With PET-OMat-S (machine-learned potential), we obtain for Ga4P3N (space group P-43m) an excess enthalpy over a mechanical mixture of F-43m GaN and F-43m GaP of 139.9 meV atom⁻¹.